Calculated properties

With r²SCAN+rVV10, we obtain for monoclinic Dy2MgTiO6 [P21/c] (remark: 4f moments left out) a magnetic moment per atom of 0.00 μB/atom.

With rev-vdW-DF2, we obtain for hexagonal Sn3Si4As3P4 [P-6] a magnetic moment per atom of 0.00 μB/atom.

With DFT (r2SCAN), we obtain for Ag3AsO4 [P-43n] a magnetic moment per atom of 0.00 μB/atom.

Calculations on triclinic ordered Mg0.125Cd0.875Te2 [P-1] with r²SCAN+rVV10 yield a magnetic moment per atom of 0.00 μB/atom.

With DFT (r2SCAN), we obtain for monoclinic BaSr5O6 [C2/m] a magnetic moment per atom of 0.00 μB/atom.

Calculations on Cs2Bi2V2WO12 [C2/c] with DFT (r2SCAN) yield a magnetic moment per atom of 0.00 μB/atom.

Calculations on tetragonal YAu2Si2 [P4/nmm] with DFT (r2SCAN) yield a magnetic moment per atom of 0.00 μB/atom.

Calculations on triclinic Y3Cu8MgO16 [P1] with hybrid DFT (HSE06) yield a magnetic moment per atom of 0.04 μB/atom.

Calculations on tetragonal Sr4La4Al5TaSi2O24 [P-42m] with DFT (r2SCAN) yield a magnetic moment per atom of 0.00 μB/atom.

With DFT (r2SCAN), we obtain for Tl3GeO6 [Cmc21] a magnetic moment per atom of 0.00 μB/atom.

With DFT (r2SCAN), we obtain for tetragonal LuMgAu2Sn2 [P-4m2] a magnetic moment per atom of 0.00 μB/atom.

With DFT (r2SCAN), we obtain for Nb12SnGe3 [Fm-3] a magnetic moment per atom of 0.00 μB/atom.

Calculations on PbNd3Sn3TaO14 [P21] with DFT (r2SCAN) (remark: 4f moments left out) yield a magnetic moment per atom of 0.00 μB/atom.

Calculations on orthorhombic CuSi2N3 [Cmc21] with r²SCAN+rVV10 yield a magnetic moment per atom of 0.00 μB/atom.

With r²SCANh, we obtain for rhombohedral BeTiO3 [R-3] a magnetic moment per atom of 0.00 μB/atom.

Calculations on hexagonal CsSnBi [P63mc] with DFT (r2SCAN) yield a magnetic moment per atom of 0.00 μB/atom.

With r²SCAN+U, we obtain for monoclinic LiPdCrO4 [P2/m] a magnetic moment per atom of 0.00 μB/atom.

Calculations on orthorhombic Sr6PbFe4O10Br4Cl2 [Pmm2] with r²SCAN+U yield a magnetic moment per atom of 0.00 μB/atom.

With r²SCAN+U, we obtain for orthorhombic Cu2ZnTi2Ta2O12 [Pnnn] a magnetic moment per atom of 0.00 μB/atom.

With DFT (r2SCAN), we obtain for orthorhombic Mg6TaO8 [Cmme] a magnetic moment per atom of 0.00 μB/atom.

Calculations on DyMg2S3 [P-3m1] with r²SCAN+rVV10 (remark: 4f moments left out) yield a magnetic moment per atom of 0.00 μB/atom.

Calculations on tetragonal Ag6GeO4(SO4) [I41/amd] with r²SCAN+rVV10 yield a magnetic moment per atom of 0.00 μB/atom.

With HSE06+D3, we obtain for SnAs2Te4 [R-3m] a magnetic moment per atom of 0.00 μB/atom.

Calculations on tetragonal Re4RuAl3 [P4/mmm] with DFT (PBEsol) yield a magnetic moment per atom of 0.00 μB/atom.